DFT results

Sr2CdWO6 [P21/c] by HSE06 hybrid DFT -> theoretical band gap 4.70 eV
lithium scandium hafnium nitride (Li2ScHfN3) [P2_1/c, no. 14] by r2SCAN meta-GGA -> bulk modulus 158 GPa
Ta6W7InSb2 [P4/mmm] by r2SCAN meta-GGA -> theoretical band gap 0.00 eV
Nb-Cu-Au-In compound NbCu2Au15In2 [C2/m, no. 12] by HSE06 hybrid DFT -> largest atomic moment 0.24 μB, magnetisation 0.01 T
indium titanium oxide (In2TiO5) [Cmcm, no. 63], (100) face by r2SCAN meta-GGA -> surface energy 0.93 J/m2
calcium yttrium aluminum oxide (CaYAlO4) [Cmcm, no. 63] by G0W0 with spin-orbit coupling -> theoretical band gap 5.94 eV
Sc-Fe-Sn compound ScFe2Sn [I4/mmm, no. 139], (100) face by r2SCAN meta-GGA -> work function 3.82 eV
Ca2 Se4 Si1 [Pnma, no. 62] by DD-RSH-CAM with spin-orbit coupling -> theoretical band gap 4.20 eV
HgAl2S3 [P-3m1], (0001) surface, another cut by r2SCAN meta-GGA -> surface energy 0.17 J/m2
B7O2N5F2 [P21] by r2SCAN+rVV10 -> shear modulus 26 GPa, Young's modulus 67 GPa
BAs [P63mc], (21-30) surface by r2SCAN meta-GGA -> surface energy 1.54 J/m2
InGa2O4F [R-3m] by r2SCAN+rVV10 -> energy of formation -2.17 eV/atom
Ag1 As1 Hf1 O1 [P4/nmm, no. 129] by r2SCAN meta-GGA -> net moment 0.00 μB/atom
cesium ytterbium gallium selenide (CsYbGaSe3) [Cmcm, no. 63] by r2SCAN meta-GGA -> energy of formation -1.50 eV/atom
C1 Cs1 Pr3 Te3 [P6_3/m, no. 176] by r2SCAN+rVV10 -> density 5.69 g/cm³, energy above competing phases 107 meV/atom
lanthanum niobium nitride (La3Nb2N6) [I4/mmm, no. 139] by r2SCAN meta-GGA -> bulk modulus 165 GPa